According to ωB97M-V//r2SCAN+rVV10 with a CCSD(T) cluster correction, the etch step (*C)3CH + OH(g) → (*C)3C• + H2O(g) (OH• taking H) on fully hydrogen-covered diamond(111), a single H on each outermost C (simulation cell with a 0.88 nm² cross-section parallel to the surface) (remark: this method missed its lab check on barriers; no saddle was found; semilocal DFT tends to lower or remove radicals' barriers) has a maximum energy climb along the path through desorption, from any state to a later one of 0.29 eV. At the HSE06-D3(BJ)//r2SCAN+rVV10 level, the reaction O-H* + ZrCp(NMe2)3 → O-Zr(NMe2)3* + CpH (first ligand exchange) on α-cristobalite SiO₂(101) surface with 4.9 single silanol groups/nm² (calculated in a cell of 1.63 square nanometers) (remark: r2SCAN+rVV10 missed its lab check on barriers; a barrierless path may exist; a higher saddle may lie on the way; includes a rearrangement after desorption) shows a largest energy rise from any state to any later state along the reaction coordinate, including product desorption of 0.94 eV.